Computed values

At the DFT-r2SCAN level, a Σ9 (114)[1-10] symmetric tilt bicrystal of bcc Mo with interstitial H at the grain boundary (GB coverage: 1 H/(0.21 nm²), loading: tension along the GB normal, T: 0 K, lateral lattice: fixed, bicrystal: 36 sites, min. width: 4.5 Å, GB spacing: 14 Å, strain reference: clean bicrystal length) shows a distance between the H-Mo neighbours that the load stretches most (at 0% strain) of 2.14 Å and a radius of the largest void, to the nearest nucleus (at 0% strain) of 1.9 Å.